crystal & space group & case & functional & remark & isotropic ⁶⁹Ga hyperfine coupling a [MHz] & axial ⁶⁹Ga hyperfine coupling b (A∥ = a + 2b) [MHz] \\
\hline
GaN & - & Ga-site Mn, charge +2, spin 1, about C3v symmetry, nucleus: Ga with 4 N at 1.94 to 1.97 Å, 6.08 Å from the atom with the most spin, mean of 6 alike & DD-PBE0 on HSE06 geometries & the isotropic part lacks core polarization & 1.15 & 0.07 \\
β-Ga2O3 & C2/m & F on O's site next to a vacancy of Ga, charge 0, spin 1, on the Ga site with 4 O at a mean 1.84 Å and the O site with 3 Ga at a mean 1.91 Å, about C1 symmetry, nucleus: Ga with 4 O at 1.83 to 1.86 Å, 6.23 Å from the atom with the most spin & HSE06 & the isotropic part lacks core polarization & -26.5 & 0.59 \\